Calculated properties

Compound; Space group; System; Theory; Remark; ¹⁷⁷Hf isotropic hyperfine parameter a_iso [MHz]; Dipolar ¹⁷⁷Hf hyperfine coupling constant T (A∥ = a_iso + 2T) [MHz]
monoclinic hafnium oxide; P2₁/c; magnesium-niobium pair (Mg_Hf–Nb_Hf), charge -2, spin 1/2, about C1 symmetry, nucleus: Hf with 7 O at 1.99 to 2.28 Å, 3.38 Å from the atom with the most spin; PBEsol on HSE06 geometries; "hardly checked against measurements for such a metal; the isotropic part lacks core polarization"; 33.0; 0.70